| Formula | Space group | System | Functional | Result |
|---|---|---|---|---|
| Ga₂MoWO₈F₂ | #115 | +0.8% strain applied along the [100] axis | DSH | calculated band-gap energy 6.67 eV |
| LaYRu₄ | #216 | - | PBEsol | lowest optical-branch frequency at the BZ center (negative for an imaginary mode) -46.87 cm^-1 |
| La₂ZrN₃ | #164 | - | BLYP | density of states N(E) averaged over approximately EF ± 0.2 eV 0.268 states/eV per atom |
| Gd₃ZrO | #115 | -4.5% strain applied along the [001] axis | MACE-MPA-0 (machine-learned potential) | mean atomic volume 23.0 Å³/atom |